First-principles data

dehydrated amorphous SiO2 surface exposing strained silicon atoms and bearing 1.4 free OH groups per square nanometer, Ta atom (in C8H24N4Ta; bonded to 4 N, and to O of the surface) of reacted Ta(NMe2)5 (split into C8H24N4Ta (on O) and C2H6N (on Si)), adsorbed at an areal density of 0.69/nm²
functional: r2SCAN ΔSCF on r2SCAN+rVV10 geometries
remark: its lab check passed, but had no case like this; one small patch, and a learned potential made the glass; the surface is metastable, as it has a lower form; its calibration, in a metal, may not carry over; other products may be lower; less sure for a transition metal in a compound
Ta 4f7/2 binding energy (referenced to the vacuum level of the adsorbate-free surface, calibrated to one measured line): 30.20 eV

pristine RuAl(110), Ta atom (in C8H24N4Ta; bonded to 4 N, and to 2 Ru and 2 Al of the surface) of reacted Ta(NMe2)5 (split into C8H24N4Ta (on Al and Ru), C2H5N (on Al and Ru) and H (on Ru)), adsorbed at an areal density of 1.00/nm²
functional: PBEsol ΔSCF on r2SCAN+rVV10 geometries
remark: its lab check passed, but had no case like this; its calibration, in a metal, may not carry over; other products may be lower; less sure for a transition metal in a compound
Ta 4f7/2 XPS peak position on a Fermi-referenced binding-energy scale calibrated with one measured line: 23.63 eV

bare cubic TaN(100), distorted, surface Ta atom (bonded to 5 N, and to N of the adsorbate; 0.4 Å below the adsorbate-free surface's top heavy atom; one of 2 alike) beside intact adsorbed HfCp(NMe2)3, coverage 0.65 per nm²
functional: r2SCAN ΔSCF on r2SCAN+rVV10 geometries
remark: its lab check passed, but had no case like this; the thin slab distorts; the surface is metastable, as it has a lower form; the slab is probably too thin, so it may be 0.4 eV off; its calibration, in a metal, may not carry over; a bond of the surface opens
Ta 4f7/2 XPS peak position on a Fermi-referenced binding-energy scale calibrated with one measured line: 23.83 eV

bare Ta(110) surface, surface Ta atom (bonded to 10 Ta, and to O and C of the adsorbate; level with the adsorbate-free surface's top heavy atom) beside reacted acetic acid (split into C2H3O (on Ta) and OH (on Ta)), adsorbed at an areal density of 0.81/nm²
functional: r2SCAN ΔSCF on r2SCAN+rVV10 geometries
remark: other products may be lower
Ta 4f7/2 XPS peak position on a Fermi-referenced binding-energy scale calibrated with one measured line: 22.15 eV
Ta 4f7/2 chemical shift referenced to the substrate's own Ta 4f7/2 line: 0.58 eV
Ta 4f7/2 BE shift from the substrate line (initial-state part only): 0.62 eV
final-state term of ΔEB(Ta 4f7/2) relative to the substrate peak: -0.04 eV

bare Ir(111), Ta atom (in Cl4Ta; bonded to 4 Cl, and to 3 Ir of the surface) of the adsorbed product of the step TaCl5 → TaCl4* + Cl*, coverage 0.98 per nm²
functional: PBEsol ΔSCF on r2SCAN+rVV10 geometries
remark: its lab check passed, but had no case like this; its calibration, in a metal, may not carry over; the product may have lower forms; less sure for a transition metal in a compound
Ta 4f7/2 XPS peak position on a Fermi-referenced binding-energy scale calibrated with one measured line: 24.14 eV

bare Ru(0001) surface, Ta atom (in C8H24N4Ta; bonded to 4 N, and to Ru of the surface) of reacted Ta(NMe2)5 (split into C8H24N4Ta (on Ru) and C2H6N (on Ru)), adsorbed at an areal density of 0.99/nm²
functional: PBEsol ΔSCF on r2SCAN+rVV10 geometries
remark: its lab check passed, but had no case like this; its calibration, in a metal, may not carry over; other products may be lower; less sure for a transition metal in a compound
Ta 4f7/2 XPS peak position on a Fermi-referenced binding-energy scale calibrated with one measured line: 23.67 eV

bare NiSi(010), in the setting Pnma, whose b is the shortest axis, Ta atom (bonded to 5 Cl, and to 2 Ni and Si of the surface) of intact adsorbed TaCl5, coverage 0.89 per nm²
functional: RPBE ΔSCF on r2SCAN+rVV10 geometries
remark: its lab check passed, but had no case like this; the thin slab distorts; the surface is metastable, as it has a lower form; its calibration, in a metal, may not carry over; at best metastable, as a reacted form is lower; less sure for a transition metal in a compound
Ta 4f7/2 XPS peak position on a Fermi-referenced binding-energy scale calibrated with one measured line: 24.70 eV

hydroxylated monoclinic HfO2(001) surface (7.6 bridging OH/nm²), Ta atom (in Cl4Ta; bonded to 4 Cl, and to 2 O of the surface) of the adsorbed product of the step O-H* + TaCl5 → O-TaCl4* + HCl, adsorbed at an areal density of 0.95/nm²
functional: PBEsol ΔSCF on r2SCAN+rVV10 geometries
remark: its lab check passed, but had no case like this; its calibration, in a metal, may not carry over; the product may have lower forms; less sure for a transition metal in a compound
Ta 4f7/2 binding energy (referenced to the vacuum level of the adsorbate-free surface, calibrated to one measured line): 31.01 eV

bare TiN(100), Ta atom (bonded to 5 Cl, and to N of the surface) of intact adsorbed TaCl5, coverage 0.86 per nm²
functional: RPBE ΔSCF on r2SCAN+rVV10 geometries
remark: its lab check passed, but had no case like this; its calibration, in a metal, may not carry over; less sure for a transition metal in a compound
Ta 4f7/2 XPS peak position on a Fermi-referenced binding-energy scale calibrated with one measured line: 24.06 eV

a-InGaZnO4 (6.9 OH/nm²), Ta atom (in C10H31N5Ta; bonded to 5 N, and to O of the surface) of reacted Ta(NMe2)5 (turned into C10H31N5Ta (with H from the slab, on Ga and O)), adsorbed at an areal density of 0.86/nm²
functional: r2SCAN ΔSCF on r2SCAN+rVV10 geometries
remark: its lab check passed, but had no case like this; one small patch, and a learned potential made the glass; the surface is metastable, as it has a lower form; its calibration, in a metal, may not carry over; other products may be lower; less sure for a transition metal in a compound
Ta 4f7/2 binding energy (referenced to the vacuum level of the adsorbate-free surface, calibrated to one measured line): 30.04 eV

bare Mo(110) surface, Ta atom (in C8H24N4Ta; bonded to 4 N, and to 2 Mo of the surface) of reacted Ta(NMe2)5 (split into C8H24N4Ta (on Mo) and C2H6N (on Mo)), adsorbed at an areal density of 0.89/nm²
functional: RPBE ΔSCF on r2SCAN+rVV10 geometries
remark: its lab check passed, but had no case like this; its calibration, in a metal, may not carry over; other products may be lower; less sure for a transition metal in a compound
Ta 4f7/2 XPS peak position on a Fermi-referenced binding-energy scale calibrated with one measured line: 23.49 eV

β-Si3N4(0001) with 6.0 NH2 and 6.0 NH per nm², Ta atom (in Cl3H2NTa; bonded to N and 3 Cl, and to N of the surface) of the adsorbed product of the step N-TaCl4* + NH3 → N-TaCl3(NH2)* + HCl (earlier: TaCl5 binds at N-H and loses Cl as HCl), coverage 0.67 per nm²
functional: PBEsol ΔSCF on r2SCAN+rVV10 geometries
remark: its lab check passed, but had no case like this; its calibration, in a metal, may not carry over; the product may have lower forms; less sure for a transition metal in a compound
Ta 4f7/2 binding energy (referenced to the vacuum level of the adsorbate-free surface, calibrated to one measured line): 28.69 eV

bare Rh(111) surface, Ta atom (bonded to 5 Cl, and to 3 Rh of the surface) of intact adsorbed TaCl5, adsorbed at an areal density of 1.01/nm²
functional: RPBE ΔSCF on r2SCAN+rVV10 geometries
remark: its lab check passed, but had no case like this; its calibration, in a metal, may not carry over; less sure for a transition metal in a compound
Ta 4f7/2 XPS peak position on a Fermi-referenced binding-energy scale calibrated with one measured line: 24.11 eV

gaseous pentaethoxotantalum (Ta(OEt)5), Ta atom (bonded to 5 O), gas phase, single molecule
functional: r2SCAN ΔSCF on r2SCAN+rVV10 geometries
remark: its lab check passed, but lacked some of these elements; its calibration, in a metal, may not carry over; less sure for a transition metal in a compound
Ta 4f7/2 core ionization energy (vacuum-level reference, calibrated using one measured peak): 31.16 eV

a-Ta2O5 (4.7 OH/nm²)
functional: PBEsol ΔSCF on r2SCAN+rVV10 geometries
remark: its lab check passed, but had no case like this; one small patch, and a learned potential made the glass; the surface is metastable, as it has a lower form; its calibration, in a metal, may not carry over
Ta 4f7/2 core-level binding energy of an interior atom about 6 Å below the surface (relative to vacuum, calibrated against one experimental peak): 30.48 eV

unpassivated silicon (100) in the p(2×2) tilted-dimer structure, Ta atom (bonded to 5 Cl, and to Si of the surface) of intact adsorbed TaCl5, adsorbed at an areal density of 0.85/nm²
functional: HSE06 ΔSCF on r2SCAN+rVV10 geometries
remark: its lab check passed, but had no case like this; partly dissociated, with a bond stretched by over 18%; its calibration, in a metal, may not carry over; at best metastable, as a reacted form is lower; less sure, as electrons probably drifted into a level that the hole pulls down; less sure for a transition metal in a compound
Ta 4f7/2 binding energy (referenced to the vacuum level of the adsorbate-free surface, calibrated to one measured line): 30.68 eV

gaseous tantalum pentaiodide (TaI5), Ta atom (bonded to 5 I), gas phase, single molecule
functional: PBEsol ΔSCF on r2SCAN+rVV10 geometries
remark: its lab check passed, but lacked some of these elements; its calibration, in a metal, may not carry over; less sure for a transition metal in a compound
Ta 4f7/2 core ionization energy (vacuum-level reference, calibrated using one measured peak): 31.78 eV